{"formula": "α-Al2O3", "sg": "R-3c", "xc": "HSE06+D3(BJ)", "computed widest DOS gap near the Fermi level EF [eV]": 7.686, "computed gap between the highest occupied and lowest unoccupied levels [eV]": 7.686, "measured": "band gap = 8.8 eV (α (sapphire))"}
{"formula": "RhCo", "sg": "R-3m", "xc": "PBE", "density of electronic states g(E) within roughly 0.4 eV on either side of the Fermi level [states/eV per atom]": 1.421, "spin polarization near the Fermi level [%]": -30.02, "highest spin magnetic moment among all atomic sites [μB]": 1.877}